Calculated properties

Q: What does WC give for TaNbIn2Se4 (P-6m2)?
A: The density of states within about 0.4 eV of the Fermi energy is 0.386 states/eV per atom.

Task: estimate the revTPSS result for TaTi3Si4 (Pmmm).
Answer: density of states within about 0.2 eV of the Fermi energy 0.565 states/eV per atom